| compound | system | method | remark | change in adsorption energy from the clean surface (positive if weaker) [eV] |
|---|---|---|---|---|
| AlH3(N(CH3)3) adsorbed on Al/Ni-terminated NiAl(110) precovered with 1.2 iPr-dad per nm² | 1.64 nm² cell, iPr-dad: 1,4-diisopropyl-1,4-diazabutadiene | RPBE//rev-vdW-DF2 | the same calculation in rev-vdW-DF2 missed its lab check on clean surfaces; the clean surface's cell may differ in width | 0.93 |
| Ru(hfac)2(CO)2 adsorbed on Ru(0001) precovered with 13.2 Al per nm² | 1.59 nm² cell, hfac: hexafluoroacetylacetonate | rev-vdW-DF2 | this method missed its lab check on clean surfaces; the surface itself rearranges; an adsorbed state may be short-lived; the search may have missed a lower arrangement of the layer; the clean surface was searched harder than the layer | 0.71 |
| WF6(ads) on Si-terminated t-WSi2(112) with preadsorbed Si (14.5 nm⁻²) | A = 1.24 nm² | optB88-vdW//rev-vdW-DF2 | the same calculation in rev-vdW-DF2 missed its lab check on clean surfaces; an adsorbed state may be short-lived; the search may have missed a lower arrangement of the layer; it binds differently on the clean surface | 0.55 |
| SiH2I2 adsorbed on Ni/Si-terminated NiSi(111) precovered with 1.7 CH2CHCH2 per nm² | 1.16 nm² cell | r2SCAN+rVV10//rev-vdW-DF2 | the same calculation in rev-vdW-DF2 missed its lab check on clean surfaces; an adsorbed state may be short-lived; it may split as it lands; it binds differently on the clean surface | 0.06 |
| chd adsorbed on Rh(111) precovered with 1.9 (MeCp) per nm² | 1.57 nm² cell, chd: 1,3-cyclohexadiene | rev-vdW-DF2 | this method missed its lab check on clean surfaces; the clean surface's cell may differ in width | 0.25 |
| Si3H8 adsorbed on the Si-terminated NbSi2(10-12) surface precovered with 13.7 Si atoms/nm² | A = 1.53 nm² | optB88-vdW//rev-vdW-DF2 | the same calculation in rev-vdW-DF2 missed its lab check on clean surfaces; an adsorbed state may be short-lived; it may split as it lands; the layer has a lower arrangement that the search missed; it binds differently on the clean surface | 0.41 |
| Mo(N(CH3)2)4/Mo(321) with 10.8 nm⁻² of preadsorbed H | A = 1.67 nm² | RPBE//rev-vdW-DF2 | the same calculation in rev-vdW-DF2 missed its lab check on clean surfaces; an adsorbed state may be short-lived | 1.37 |
| atomic I on the (111) facet of Ir precovered with 1.9 MeCp ligands per square nanometre | A = 1.61 nm² | rev-vdW-DF2 | this method missed its lab check on clean surfaces; the clean surface's cell may differ in width | 0.21 |